Computed values

When the hafnium-germanium pair (Hf_Si–Ge_Si) in alpha-quartz silica (charge -1, spin 1/2, about C1 symmetry, nucleus: O with 1 Si at 1.59 Å and 1 Ge at 1.81 Å, 1.81 Å from the atom with the most spin) is calculated with PBEsol on HSE06 geometries (remark: a lower, rearranged state exists), the ¹⁷O Fermi contact term is -54.5 MHz, the electron–nuclear dipolar coupling constant T for ¹⁷O (A∥ = A_iso + 2T) is -7.30 MHz, the ¹⁷O quadrupolar coupling constant C_Q is -5.14 MHz and the site spin magnetisation (Voronoi-cell integration) is 0.050 electrons.
When substitutional nitrogen (N_O) with additional hydrogen near the a-SiO₂/a-InGaZnO₄ heterointerface (z = 3.0 Å into amorphous InGaZnO₄, with z = 0 at interface 1) is calculated with HISS (remark: one site in one model; the passivant doesn't stay bonded at the defect; not checked against measurements), the hydrogen binding energy (positive when bound, relative to the free atom) for a charge-conserving reaction at q = 0 is 4.38 eV and the binding energy E_b referenced to an isolated H atom, positive for a bound state, for the Fermi level at the conduction band minimum of amorphous InGaZnO₄ is 3.12 eV.
We ran LAK ΔSCF on r2SCAN geometries on an O atom (neighbours Ga at 1.85 Å (which has 5 O), Ga at 1.90 Å (6 O), Ga at 1.95 Å (5 O); 3.39 Å from the defect) at an O vacancy holding one H (charge +1; as H on metal; the missing O was bonded to 1 In and 2 Ga; nearest metals Ga at 1.9 Å, In at 2.3 Å, Ga at 2.8 Å, In at 3.5 Å and In at 3.6 Å) in amorphous In-Ga mixed oxide with a molar In-to-Ga ratio of 1:1 (remark: not checked against measurements; a learned potential made the glass; without the cell's charged background, about 0.2 eV higher per unit of positive charge) and found that its O 1s BE shift vs. mean O BE of the defect-free film is -0.62 eV.
We ran RPBE//r2SCAN+rVV10 on the etch step (*Si)(*SiH)2Si(NH2) + HF(g) → (*Si)(*SiH)SiF(NH2) + *SiH2 (HF breaking the Si-Si chain bond) on Si(110) with a monolayer of H (one on each outermost Si atom) (A_cell = 1.25 nm²) (remark: r2SCAN+rVV10 missed its lab check on barriers) and found that its activation energy from the adsorbed state is 2.15 eV, its ΔE‡ measured from the separated reactants is 1.81 eV and its activation energy of the reverse reaction is 1.29 eV.